First-principles data

With vdW-DF2, we obtain for FeCo$_2$Pb (space group Fm-3m) a density of states within about 0.2 eV of the Fermi level of 1.168 states/eV per atom, a mean Fermi velocity of 1.945 10⁵ m/s, a spin polarisation near the Fermi level of -68.66 % and a largest spin moment on one atom of 2.960 μB. With DFT-LDA, we obtain for V$_3$PdCu (space group I4mm) a density of states within about 0.2 eV of the Fermi level of 0.913 states/eV per atom. Calculations on Hf$_2$PtGe (space group P2$_1$/m) (+0.5% (001) biaxial strain) with DFT (PBEsol) yield a density of states within about 0.2 eV of the Fermi level of 0.649 states/eV per atom, an energy relative to the unstrained cell of 0.644 meV/atom and a mean in-plane stress, positive in tension of 0.980 GPa. With DFT (PBEsol), we obtain for HfRhGa (space group P-62m) (remark: doubtful) a density of states within about 0.2 eV of the Fermi level of 0.607 states/eV per atom. With DFT (PBEsol), we obtain for GdCoPb$_5$ (space group P4/mmm) (+1% (001) biaxial strain) a density of states within about 0.2 eV of the Fermi level of 0.672 states/eV per atom, a spin polarisation near the Fermi level of -27.34 %, a largest spin moment on one atom of 6.927 μB, an energy relative to the unstrained cell of 1.280 meV/atom and a mean in-plane stress, positive in tension of 0.876 GPa. Calculations on nickel dioxide (space group Fm-3m) with rev-vdW-DF2 yield a density of states within about 0.2 eV of the Fermi level of 0.817 states/eV per atom, a mean Fermi velocity of 2.499 10⁵ m/s and an energy relative to the P-3m1 structure of 426.1 meV/atom. With r2SCAN meta-GGA, we obtain for PdB2SiO6 (space group R-3) a density of states within about 0.2 eV of the Fermi level of 0.996 states/eV per atom. With DFT-LDA, we obtain for VFeIrNi (space group Pmmm) (+1% biaxial strain in the (001) plane, other dimensions held) (remark: doubtful) a density of states within about 0.2 eV of the Fermi level of 0.662 states/eV per atom, a mean Fermi velocity of 3.042 10⁵ m/s, a spin polarisation near the Fermi level of -39.25 % and a largest spin moment on one atom of 1.921 μB. Calculations on UNi2P2 (space group I4/mmm) with r2SCAN meta-GGA yield a density of states within about 0.2 eV of the Fermi level of 0.774 states/eV per atom, a spin polarisation near the Fermi level of 39.82 % and a largest spin moment on one atom of 2.088 μB. Calculations on CoPd$_2$Zn (space group P4mm) with r2SCAN meta-GGA yield a density of states within about 0.2 eV of the Fermi level of 0.511 states/eV per atom, a mean Fermi velocity of 4.460 10⁵ m/s, a spin polarisation near the Fermi level of -27.36 %, a largest spin moment on one atom of 1.944 μB and an orbital moment of the most magnetic element of 0.094 μB. Calculations on Se (space group Pm-3m) with HSE03 yield a density of states within about 0.2 eV of the Fermi level of 0.463 states/eV per atom and a mean Fermi velocity of 16.99 10⁵ m/s. With HSEsol+SOC, we obtain for HfZr4Zn5 (space group P4/mmm) (-0.8% uniaxial strain along [100]) a density of states within about 0.2 eV of the Fermi level of 0.186 states/eV per atom.